Relaxed structures from a DFT study of these cases:
- the reaction Cu* + Cl* + CH3SH(g) → Cu(SCH3)* + HCl(g) at a top Cu atom (originally bonded to 3 Cl) on CuCl(110)
- the reaction Cu(SCH3)* → Cu vacancy + Cu(SCH3)(g) at a top Cu atom (originally bonded to 3 Cl) on CuCl(110)
- the reaction Cu* + Cl* → Cu vacancy + CuCl(g) at a top Cu atom (originally bonded to 3 Cl) on CuCl(110)
- the reaction Cu* + Cl* + CH3SH(g) → Cu vacancy + Cu(SCH3)(g) + HCl(g) at a top Cu atom (originally bonded to 3 Cl) on CuCl(110)
- the etch reaction CuCl(s) + CH3SH(g) → Cu(SCH3)(g) + HCl(g) of bulk CuCl (F-43m)
- a top Cu atom (originally bonded to 3 Cl) carrying 1 SCH3 (the surface has 1 Cl fewer) on CuCl(110)

They can include metastable forms and reference structures, such as a clean host or a free molecule. Learned potentials proposed many of the starting structures, and made any amorphous part.

A slab (1 C, 39 Cl, 40 Cu, 3 H and 1 S atoms), relaxed in r2SCAN+rVV10 with the first 32 atoms held:
84
Lattice="13.0353 0 0 -4.3451 12.2898 0 0 0 27.5" pbc="T T F"
Cl 12.092 0.632 6
Cl 7.573 3.756 6.148
Cl -0.889 9.803 6.06
Cl 0.627 3.82 6.333
Cl 3.107 6.953 6.313
Cl 5.099 0.715 6.448
Cl 9.608 7.147 6.45
Cl 5.309 10.296 6.463
Cu 8.016 5.711 7.099
Cu 1.366 5.764 7.077
Cu 10.294 0.225 7.222
Cu 11.758 2.483 7.181
Cu 5.871 2.699 7.224
Cu 3.611 8.974 7.188
Cu -2.691 9.455 7.328
Cu -1.094 11.67 7.266
Cu 2.145 3.43 7.918
Cu 6.045 8.844 7.964
Cu 6.531 0.424 8.143
Cu -1.965 7.074 8.071
Cl 1.945 0.923 8.221
Cl 4.275 4.064 8.2
Cu 4.342 6.754 8.201
Cu 12.612 0.35 8.257
Cu 8.169 3.28 8.26
Cl 10.572 4.003 8.264
Cu -0.366 9.421 8.283
Cl 8.449 10.142 8.255
Cl 1.986 10.181 8.281
Cl 8.697 0.835 8.622
Cl 6.624 6.789 8.587
Cl 0.17 7.002 8.607
Cu 11.778 2.794 9.73
Cu 5.508 2.925 9.748
Cu 3.255 9.07 9.784
Cu -1.38 12.016 9.83
Cu -3.154 9.46 9.864
Cl 0.992 3.725 10.037
Cl 5.423 9.912 10.12
Cl 5.271 0.693 10.159
Cl 9.868 7.011 10.176
Cl 3.242 6.847 10.266
Cl 11.867 0.634 10.38
Cl 7.58 3.821 10.367
Cl -0.985 9.876 10.436
Cu 1.12 5.913 10.719
Cu 5.289 12.109 10.709
Cu 7.879 6.096 10.77
Cl 2.246 0.698 11.934
Cl 4.37 3.75 11.884
Cl 11.066 3.871 11.92
Cl 2.259 10.019 11.929
Cl 8.64 9.958 11.957
Cu 2.005 3.648 12.056
Cu 10.498 6.238 12.247
Cl 6.322 7.007 12.196
Cu 6.278 9.498 12.179
Cu 5.948 0.393 12.287
Cl 8.401 0.867 12.269
Cl -0.15 7.011 12.262
Cu 8.911 4.038 12.387
Cu 3.935 5.886 12.383
Cu 0.16 0.281 12.477
Cu 0.211 9.497 12.618
Cu 9.698 8.51 13.243
Cu 3.925 9.4 13.242
Cu 5.341 11.623 13.218
Cu -0.544 2.625 13.308
Cu 1.544 5.847 13.274
Cu 8.17 6.365 13.279
Cu 5.786 2.757 13.443
Cu -0.64 11.835 13.371
Cl 11.639 0.673 13.981
Cl 3.213 7.201 14.028
Cl 1.17 3.775 14.144
Cl 7.472 4.089 14.062
Cl -1.441 9.847 14.05
S 5.17 0.864 14.283
Cl 5.757 9.796 14.425
Cl 10.008 6.71 14.493
H 7.383 0.487 15.189
H 2.042 11.293 15.234
C 6.396 0.08 15.399
H 6.107 0.302 16.424

A slab (1 C, 39 Cl, 40 Cu, 3 H and 1 S atoms), relaxed in r2SCAN+rVV10 with the first 32 atoms held:
84
Lattice="13.0353 0 0 -4.3451 12.2898 0 0 0 27.5" pbc="T T F"
Cl 12.092 0.632 6
Cl 7.573 3.756 6.148
Cl -0.889 9.803 6.06
Cl 0.627 3.82 6.333
Cl 3.107 6.953 6.313
Cl 5.099 0.715 6.448
Cl 9.608 7.147 6.45
Cl 5.309 10.296 6.463
Cu 8.016 5.711 7.099
Cu 1.366 5.764 7.077
Cu 10.294 0.225 7.222
Cu 11.758 2.483 7.181
Cu 5.871 2.699 7.224
Cu 3.611 8.974 7.188
Cu -2.691 9.455 7.328
Cu -1.094 11.67 7.266
Cu 2.145 3.43 7.918
Cu 6.045 8.844 7.964
Cu 6.531 0.424 8.143
Cu -1.965 7.074 8.071
Cl 1.945 0.923 8.221
Cl 4.275 4.064 8.2
Cu 4.342 6.754 8.201
Cu 12.612 0.35 8.257
Cu 8.169 3.28 8.26
Cl 10.572 4.003 8.264
Cu -0.366 9.421 8.283
Cl 8.449 10.142 8.255
Cl 1.986 10.181 8.281
Cl 8.697 0.835 8.622
Cl 6.624 6.789 8.587
Cl 0.17 7.002 8.607
Cu 11.778 2.813 9.738
Cu 5.489 2.927 9.756
Cu 3.272 9.036 9.754
Cu -1.293 12.077 9.822
Cu -3.193 9.377 9.868
Cl 0.979 3.751 10.021
Cl 5.43 9.89 10.137
Cl 5.304 0.693 10.202
Cl 9.859 6.988 10.198
Cl 7.564 3.829 10.343
Cl 3.24 6.825 10.278
Cl 11.862 0.65 10.372
Cl -1.015 9.904 10.421
Cu 1.088 5.938 10.74
Cu 5.309 12.087 10.696
Cu 7.911 6.071 10.903
Cl 2.235 0.774 11.898
Cl 4.306 3.687 11.897
Cl 11.047 3.895 11.912
Cl 2.277 10.017 11.942
Cl 8.648 10.021 11.937
Cu 1.867 3.598 12.073
Cu 6.304 9.471 12.195
Cu 6.094 0.146 12.268
Cl 8.438 0.855 12.27
Cu 10.324 6.268 12.312
Cl -0.164 7.025 12.295
Cl 6.354 7.008 12.255
Cu 0.15 0.301 12.45
Cu 8.877 3.85 12.395
Cu 3.964 5.849 12.384
Cu 0.183 9.489 12.547
Cu 5.389 11.617 13.219
Cu -0.681 11.887 13.214
Cu -0.519 2.68 13.26
Cu 1.552 5.854 13.264
Cu 9.838 8.732 13.265
Cu 3.952 9.369 13.256
Cu 5.749 2.681 13.373
Cu 7.999 5.971 13.488
Cl 11.656 0.726 13.98
S 7.413 3.91 14.032
Cl 3.243 7.185 14.017
Cl -1.341 9.929 14.105
Cl 1.179 3.797 14.192
Cl 5.304 0.69 14.308
Cl 5.785 9.806 14.437
Cl 9.845 6.873 14.46
H 8.613 2.144 15.163
C 8.335 3.164 15.424
H 9.227 3.759 15.614
H 7.691 3.166 16.3

A slab (1 C, 39 Cl, 40 Cu, 3 H and 1 S atoms), relaxed in r2SCAN+rVV10 with the first 32 atoms held:
84
Lattice="13.0353 0 0 -4.3451 12.2898 0 0 0 27.5" pbc="T T F"
Cl 12.092 0.632 6
Cl 7.573 3.756 6.148
Cl -0.889 9.803 6.06
Cl 0.627 3.82 6.333
Cl 3.107 6.953 6.313
Cl 5.099 0.715 6.448
Cl 9.608 7.147 6.45
Cl 5.309 10.296 6.463
Cu 8.016 5.711 7.099
Cu 1.366 5.764 7.077
Cu 10.294 0.225 7.222
Cu 11.758 2.483 7.181
Cu 5.871 2.699 7.224
Cu 3.611 8.974 7.188
Cu -2.691 9.455 7.328
Cu -1.094 11.67 7.266
Cu 2.145 3.43 7.918
Cu 6.045 8.844 7.964
Cu 6.531 0.424 8.143
Cu -1.965 7.074 8.071
Cl 1.945 0.923 8.221
Cl 4.275 4.064 8.2
Cu 4.342 6.754 8.201
Cu 12.612 0.35 8.257
Cu 8.169 3.28 8.26
Cl 10.572 4.003 8.264
Cu -0.366 9.421 8.283
Cl 8.449 10.142 8.255
Cl 1.986 10.181 8.281
Cl 8.697 0.835 8.622
Cl 6.624 6.789 8.587
Cl 0.17 7.002 8.607
Cu 11.78 2.812 9.738
Cu 3.277 9.036 9.749
Cu 5.49 2.921 9.751
Cu -1.289 12.075 9.823
Cu -3.186 9.366 9.86
Cl 0.98 3.754 10.022
Cl 5.427 9.892 10.135
Cl 5.305 0.69 10.202
Cl 9.859 6.983 10.198
Cl 7.563 3.829 10.341
Cl 3.241 6.826 10.277
Cl 11.863 0.648 10.373
Cl -1.017 9.902 10.419
Cu 1.087 5.944 10.733
Cu 5.316 12.091 10.703
Cu 7.906 6.07 10.898
Cl 2.236 0.777 11.898
Cl 4.319 3.683 11.895
Cl 11.043 3.888 11.914
Cl 2.272 10.012 11.947
Cl 8.646 10.014 11.935
Cu 1.898 3.614 12.067
Cu 6.304 9.474 12.191
Cu 6.095 0.135 12.268
Cl 8.433 0.848 12.275
Cu 10.331 6.254 12.313
Cl -0.166 7.026 12.293
Cl 6.35 7.008 12.251
Cu 8.866 3.865 12.387
Cu 3.972 5.841 12.386
Cu 0.155 0.295 12.452
Cu 0.182 9.485 12.565
Cu 5.378 11.608 13.225
Cu -0.682 11.867 13.211
Cu -0.532 2.663 13.266
Cu 1.559 5.861 13.259
Cu 9.795 8.684 13.257
Cu 3.951 9.372 13.261
Cu 5.763 2.679 13.384
Cu 8.006 5.99 13.481
Cl 11.656 0.709 13.98
S 7.416 3.925 14.036
Cl 3.248 7.182 14.016
Cl -1.374 9.919 14.089
Cl 1.164 3.8 14.175
Cl 5.293 0.691 14.302
Cl 5.787 9.799 14.439
Cl 9.866 6.849 14.475
H 8.638 2.165 15.151
C 8.357 3.182 15.417
H 9.247 3.783 15.599
H 7.72 3.179 16.299

A slab (1 C, 39 Cl, 40 Cu, 3 H and 1 S atoms), relaxed in r2SCAN+rVV10 with the first 32 atoms held:
84
Lattice="13.0353 0 0 -4.3451 12.2898 0 0 0 27.5" pbc="T T F"
Cl 12.092 0.632 6
Cl 7.573 3.756 6.148
Cl -0.889 9.803 6.06
Cl 0.627 3.82 6.333
Cl 3.107 6.953 6.313
Cl 5.099 0.715 6.448
Cl 9.608 7.147 6.45
Cl 5.309 10.296 6.463
Cu 8.016 5.711 7.099
Cu 1.366 5.764 7.077
Cu 10.294 0.225 7.222
Cu 11.758 2.483 7.181
Cu 5.871 2.699 7.224
Cu 3.611 8.974 7.188
Cu -2.691 9.455 7.328
Cu -1.094 11.67 7.266
Cu 2.145 3.43 7.918
Cu 6.045 8.844 7.964
Cu 6.531 0.424 8.143
Cu -1.965 7.074 8.071
Cl 1.945 0.923 8.221
Cl 4.275 4.064 8.2
Cu 4.342 6.754 8.201
Cu 12.612 0.35 8.257
Cu 8.169 3.28 8.26
Cl 10.572 4.003 8.264
Cu -0.366 9.421 8.283
Cl 8.449 10.142 8.255
Cl 1.986 10.181 8.281
Cl 8.697 0.835 8.622
Cl 6.624 6.789 8.587
Cl 0.17 7.002 8.607
Cu 11.82 2.813 9.72
Cu 5.565 3.007 9.761
Cu 3.189 9.059 9.817
Cu -1.519 11.912 9.819
Cu -3.113 9.535 9.855
Cl 0.997 3.738 10.036
Cl 5.166 0.747 10.083
Cl 5.417 9.858 10.125
Cl 9.872 7.043 10.176
Cl 3.275 6.841 10.276
Cl 11.885 0.647 10.384
Cl 7.637 3.817 10.386
Cl -0.944 9.845 10.465
Cu 1.151 5.934 10.711
Cu 5.325 12.002 10.73
Cu 7.907 6.083 10.776
Cl 2.19 0.618 11.949
Cl 4.425 3.708 11.855
Cl 11.12 3.93 11.885
Cl 2.284 10.05 11.926
Cu 2.165 3.765 12.011
Cl 8.653 9.948 11.962
Cu 5.269 0.951 12.236
Cu 10.558 6.301 12.243
Cl 6.362 6.969 12.232
Cu 6.289 9.486 12.185
Cl 8.804 1.061 12.31
Cl -0.125 7.039 12.262
Cu 8.988 4.13 12.439
Cu 3.943 5.8 12.421
Cu 0.072 0.201 12.46
Cu 0.275 9.494 12.674
Cu 3.939 9.467 13.236
Cu -0.712 2.574 13.296
Cu 1.552 5.857 13.297
Cu 8.236 6.449 13.269
Cu 9.774 8.564 13.271
Cu 5.478 11.64 13.281
Cu -0.649 11.819 13.42
Cu 7.065 1.825 13.617
Cl 1.078 3.755 14.011
Cl 3.235 7.195 13.999
Cl 7.602 3.95 14.133
Cl -1.384 9.827 14.115
Cl 11.773 0.619 14.167
S 5.304 0.771 14.405
H 3.888 2.763 14.354
Cl 5.768 9.758 14.433
Cl 10.036 6.727 14.507
C 4.311 2.137 15.134
H 3.517 1.69 15.729
H 4.971 2.725 15.768

A molecule (1 C, 1 Cu, 3 H and 1 S atoms), relaxed in r2SCAN+rVV10:
6
pbc="F F F"
Cu 1.107 -0.574 -2.145
S 0.843 0.826 -0.663
C -0.314 0.035 0.511
H 0.105 -0.871 0.941
H -0.467 0.763 1.308
H -1.274 -0.18 0.048
